Computed values

Task: estimate the HISS result for the C_{Si}-As_{Si} associate in diamond cubic elemental silicon (μ_tot(q = +1) = 0 μB, μ_tot(q = 0) = 1 μB) (remark: the pair isn't bound at some charges; from an extrapolated curve; such barriers missed their lab check, and real ones can be far lower).
Answer: ΔE_b for electron capture, q = +1 (classical, from potential energy curves along the configuration coordinate) 0.00 eV, ΔE_b for e⁻ capture (Marcus), initial charge state +1 0.00 eV and activation barrier for capture of a hole at charge 0, Marcus model 0.00 eV

Task: estimate the HSE06 result for the point defect V_{Ga} in indium gallium zinc oxide [P2/m] (no cation disorder, net spin moment per supercell 1 μB in charge state -2 and 0 μB in charge state -3) (remark: one charge is never the lowest (negative U); the same atoms are lower as another defect; the carrier changes its orbital on the way; from an extrapolated curve; such barriers missed their lab check, and real ones can be far lower).
Answer: classical barrier to hole trapping by the defect in charge state -3, from configuration-coordinate curves 0.18 eV